Calculated properties

When the Nb2Mo2O11 (010) surface (space group Pmn21, orthorhombic) is calculated with r2SCAN meta-GGA, the ionization potential is 8.16 eV. When the Sn2Nb2O7 (010) surface (space group Pc, monoclinic) is calculated with r2SCAN meta-GGA, the ionization potential is 5.96 eV.